Calculated properties

| crystal | symmetry | system | theory | result |
|---|---|---|---|---|
| Sc2CoAu | P4/mmm | 197Au Mössbauer spectrum | DFT (r2SCAN) | nuclear quadrupole splitting of Au 1.25 mm/s; gold electric field gradient (V<sub>zz</sub>) 11.7 ×10²¹ V/m²; gold electric field gradient (EFG) asymmetry parameter 0.00 |
| tetragonal La<sub>2</sub>AuO<sub>4</sub> | #139 | 197Au Mössbauer spectrum | DFT (r2SCAN) | nuclear quadrupole splitting of Au 3.50 mm/s; gold electric field gradient (V<sub>zz</sub>) 33.0 ×10²¹ V/m²; gold electric field gradient (EFG) asymmetry parameter 0.00 |
| monoclinic Mg<sub>3</sub>IrGa<sub>3</sub> | #12 | 193Ir Mössbauer spectrum | DFT (r2SCAN) | nuclear quadrupole splitting of Ir -2.78 mm/s; iridium electric field gradient (V<sub>zz</sub>) -17.7 ×10²¹ V/m²; iridium electric field gradient (EFG) asymmetry parameter 0.34 |
| monoclinic SrLaAuS<sub>3</sub> | #11 | 197Au Mössbauer spectrum | r2SCAN+rVV10 | nuclear quadrupole splitting of Au 2.97 mm/s; gold electric field gradient (V<sub>zz</sub>) 27.9 ×10²¹ V/m²; gold electric field gradient (EFG) asymmetry parameter 0.17 |
| tetragonal PtAg<sub>3</sub>Au<sub>4</sub> | #139 | 197Au Mössbauer spectrum | DFT (r2SCAN) | nuclear quadrupole splitting of Au -0.64 mm/s; gold electric field gradient (V<sub>zz</sub>) -5.90 ×10²¹ V/m²; gold electric field gradient (EFG) asymmetry parameter 0.33 |
| tetragonal V<sub>3</sub>PdAu | #107 | 197Au Mössbauer spectrum | DFT (r2SCAN) | nuclear quadrupole splitting of Au -1.30 mm/s; gold electric field gradient (V<sub>zz</sub>) -12.3 ×10²¹ V/m²; gold electric field gradient (EFG) asymmetry parameter 0.00 |
| La3AuIn3Ge2 | P-62m | 197Au Mössbauer spectrum | DFT (r2SCAN) | nuclear quadrupole splitting of Au -0.53 mm/s; gold electric field gradient (V<sub>zz</sub>) -4.99 ×10²¹ V/m²; gold electric field gradient (EFG) asymmetry parameter 0.00 |
| monoclinic Ba<sub>8</sub>Au<sub>2</sub>Ga | #8 | 197Au Mössbauer spectrum | DFT (r2SCAN) | nuclear quadrupole splitting of Au -1.83 mm/s; gold electric field gradient (V<sub>zz</sub>) -16.6 ×10²¹ V/m²; gold electric field gradient (EFG) asymmetry parameter 0.47 |
| Au3SbTe | R3m | 197Au Mössbauer spectrum | r2SCAN+rVV10 | nuclear quadrupole splitting of Au -4.39 mm/s; gold electric field gradient (V<sub>zz</sub>) -41.3 ×10²¹ V/m²; gold electric field gradient (EFG) asymmetry parameter 0.00 |
| monoclinic Y<sub>8</sub>IrAg<sub>2</sub> | #12 | 193Ir Mössbauer spectrum | DFT (r2SCAN) | nuclear quadrupole splitting of Ir -2.10 mm/s; iridium electric field gradient (V<sub>zz</sub>) -12.9 ×10²¹ V/m²; iridium electric field gradient (EFG) asymmetry parameter 0.57 |
| rhombohedral Ni<sub>3</sub>Au<sub>2</sub>In<sub>2</sub> | #166 | 197Au Mössbauer spectrum | DFT (r2SCAN) | nuclear quadrupole splitting of Au -1.01 mm/s; gold electric field gradient (V<sub>zz</sub>) -9.54 ×10²¹ V/m²; gold electric field gradient (EFG) asymmetry parameter 0.00 |
| Mg2Pd4AuTe | R-3m | gold-197 Mössbauer spectra | DFT (r2SCAN) | nuclear quadrupole splitting of Au 0.24 mm/s; gold electric field gradient (V<sub>zz</sub>) 2.28 ×10²¹ V/m²; gold electric field gradient (EFG) asymmetry parameter 0.00 |
| orthorhombic Hf<sub>2</sub>TiIr<sub>2</sub>In<sub>3</sub> | #38 | 193Ir Mössbauer spectrum | DFT (r2SCAN) | nuclear quadrupole splitting of Ir 2.97 mm/s; iridium electric field gradient (V<sub>zz</sub>) 19.1 ×10²¹ V/m²; iridium electric field gradient (EFG) asymmetry parameter 0.27 |
| Zr2IrPt3Si4 | P-4m2 | 193Ir Mössbauer spectrum | DFT (r2SCAN) | nuclear quadrupole splitting of Ir -2.32 mm/s; iridium electric field gradient (V<sub>zz</sub>) -15.1 ×10²¹ V/m²; iridium electric field gradient (EFG) asymmetry parameter 0.00 |
| YIrP | P63/mmc | 193Ir Mössbauer spectrum | DFT (r2SCAN) | nuclear quadrupole splitting of Ir 2.73 mm/s; iridium electric field gradient (V<sub>zz</sub>) 17.7 ×10²¹ V/m²; iridium electric field gradient (EFG) asymmetry parameter 0.00 |
| orthorhombic IrGa<sub>2</sub>Al | #63 | 193Ir Mössbauer spectrum | DFT (r2SCAN) | nuclear quadrupole splitting of Ir 3.36 mm/s; iridium electric field gradient (V<sub>zz</sub>) 20.7 ×10²¹ V/m²; iridium electric field gradient (EFG) asymmetry parameter 0.56 |
| tetragonal HfNb<sub>2</sub>Au | #99 | 197Au Mössbauer spectrum | DFT (r2SCAN) | nuclear quadrupole splitting of Au -2.28 mm/s; gold electric field gradient (V<sub>zz</sub>) -21.5 ×10²¹ V/m²; gold electric field gradient (EFG) asymmetry parameter 0.00 |
| tetragonal Ca<sub>2</sub>AuGa<sub>7</sub> | #115 | 197Au Mössbauer spectrum | DFT (r2SCAN) | nuclear quadrupole splitting of Au -1.54 mm/s; gold electric field gradient (V<sub>zz</sub>) -14.5 ×10²¹ V/m²; gold electric field gradient (EFG) asymmetry parameter 0.00 |
| tetragonal La<sub>2</sub>Pd<sub>4</sub>AuSb<sub>3</sub> | #115 | 197Au Mössbauer spectrum | DFT (r2SCAN) | nuclear quadrupole splitting of Au 1.69 mm/s; gold electric field gradient (V<sub>zz</sub>) 16.0 ×10²¹ V/m²; gold electric field gradient (EFG) asymmetry parameter 0.00 |
| Y6Ru5Au | Immm | 197Au Mössbauer spectrum | DFT (r2SCAN) | nuclear quadrupole splitting of Au 0.63 mm/s; gold electric field gradient (V<sub>zz</sub>) 5.92 ×10²¹ V/m²; gold electric field gradient (EFG) asymmetry parameter 0.02 |
| Cs8AuI4Cl3 | R-3m | 197Au Mössbauer spectrum | r2SCAN+rVV10 | nuclear quadrupole splitting of Au -0.22 mm/s; gold electric field gradient (V<sub>zz</sub>) -2.06 ×10²¹ V/m²; gold electric field gradient (EFG) asymmetry parameter 0.00 |
| tetragonal Ti<sub>2</sub>VIr | #131 | 193Ir Mössbauer spectrum | DFT (r2SCAN) | nuclear quadrupole splitting of Ir -0.70 mm/s; iridium electric field gradient (V<sub>zz</sub>) -4.24 ×10²¹ V/m²; iridium electric field gradient (EFG) asymmetry parameter 0.65 |
| orthorhombic Zr<sub>3</sub>Ir<sub>2</sub>CuZnAl<sub>2</sub> | #38 | 193Ir Mössbauer spectrum | DFT (r2SCAN) | nuclear quadrupole splitting of Ir 6.55 mm/s; iridium electric field gradient (V<sub>zz</sub>) 42.4 ×10²¹ V/m²; iridium electric field gradient (EFG) asymmetry parameter 0.07 |
| orthorhombic YAuAl<sub>2</sub> | #63 | 197Au Mössbauer spectrum | DFT (r2SCAN) | nuclear quadrupole splitting of Au 1.22 mm/s; gold electric field gradient (V<sub>zz</sub>) 10.9 ×10²¹ V/m²; gold electric field gradient (EFG) asymmetry parameter 0.60 |